Calculated properties

## Ag2Al2SSe3 [C2]
SCAN results
electron effective mass: 0.18 m0

## Cs₄RbCuSb₂ [R3̄m, no. 166]
LDA results
electron effective mass: 0.17 m0

## WMoSSe3 [P21/m]
TM results
remark: doubtful
electron effective mass: 0.80 m0

## thallium(I) oxide (Tl₂O) [R3̄m, no. 166], two-dimensional crystal, 4 layers thick
r²SCAN+rVV10 results
electron effective mass: 0.35 m0

## KRhTe2 [P-3m1]
r²SCAN+D3(BJ) results
electron effective mass: 0.29 m0

## ZrTeS₄ [C2/m, no. 12], two-dimensional crystal, 3 layers thick
r²SCAN+D3(BJ) results
remark: doubtful
electron effective mass: 0.24 m0

## Ba₂PdPtS₁₂ [P1̄, no. 2]
r²SCAN-L results
remark: doubtful
electron effective mass: 1.36 m0

## ordered HfS₁.₆Se₀.₄ [C2/m, no. 12]
r²SCAN+D3(BJ) results
remark: doubtful
electron effective mass: 0.61 m0

## Mg2Zn2Se3Te [Cm]
r²SCAN results
electron effective mass: 0.18 m0

## ordered FeSi₃.₅Ge₀.₅As₁.₅P₂.₅ [P1, no. 1]
r²SCAN results
remark: doubtful
electron effective mass: 0.59 m0

## ordered W₀.₅Mo₀.₅S₁.₅Se₀.₅ [Pmn2₁, no. 31], two-dimensional crystal, layer number N = 1
rVV10 results
electron effective mass: 0.45 m0

## Tl₃AgH₄ [Imm2, no. 44]
LAK results
electron effective mass: 0.34 m0

## LiTaRuSi [F4̄3m, no. 216]
rev-vdW-DF2 results
electron effective mass: 0.34 m0

## ordered Ba₀.₇₅Sr₀.₂₅O [Amm2, no. 38]
GGA-PBEsol results
electron effective mass: 0.44 m0

## RbZnP [P6̄m2, no. 187]
LDA results
electron effective mass: 0.10 m0

## ordered Zn₀.₅Mg₀.₂₅Cd₀.₂₅S₀.₇₅Se₀.₂₅ [Pm, no. 6]
LDA results
electron effective mass: 0.16 m0